formula	symmetry	method	mean interatomic distance between iodine and its 3 nearest neighbouring atoms [Å]
GaCuI₄	C2/m	PBE+D3(BJ)	2.818